DFT results

When an O$_\text{i}^{×}$ center in Ge$_{2}$PbC$_{3}$ [P3m1] (24-atom host supercell, chemical potentials taken from the elemental phases) is calculated with DFT (PBEsol), the E$_{form}$ is -1.28 eV. When a neutral In-on-Al antisite in MgInAlO4 [R3m] (28-atom cell, from the pure elements) is calculated with SevenNet-0 (machine-learned potential), the E$_{form}$ is 4.11 eV. When a neutral Ge vacancy (site 1 of 5) in SiGe [Cm] (30-atom cell, Ge-rich) is calculated with DFT-LDA (remark: doubtful: it includes the strain energy of another functional's geometry), the E$_{form}$ is 3.17 eV. We ran MACE-MPA-0 (machine-learned potential) on a H$_\text{i}^{×}$ center in Zr$_{2}$PdNiSn$_{2}$ [R3m] (24-atom host supercell, chemical potentials taken from the elemental phases) and found that its E$_{form}$ is 0.33 eV. We ran vdW-DF-cx on a neutral Hf interstitial in HfSn2S5Se [P3m1] (36-atom cell, from the pure elements) (remark: doubtful: it includes the strain energy of another functional's geometry) and found that its E$_{form}$ is -2.27 eV. When a v$_\text{Se}^{×}$ center in WMoS$_{3}$Se [P3m1] (24-atom host supercell, chemical potentials taken from the elemental phases) is calculated with r²SCAN+rVV10 (remark: doubtful: it includes the strain energy of another functional's geometry), the E$_{form}$ is 2.62 eV. We ran rev-vdW-DF2 on a v$_\text{Se}^{×}$ center (site 2 of 4) in TaW$_{3}$Se$_{8}$ [P-6m2] (36-atom host supercell, chemical potentials taken from the elemental phases) (remark: doubtful: it includes the strain energy of another functional's geometry) and found that its E$_{form}$ is 3.10 eV. When a v$_\text{O}^{×}$ center (site 4 of 5) in a sheet of Nb$_{2}$O$_{5}$ (28-site supercell, μ_O at the O-rich limit) is calculated with DFT (PBE) (remark: doubtful: it includes the strain energy of another functional's geometry), the E$_{form}$ is 5.06 eV.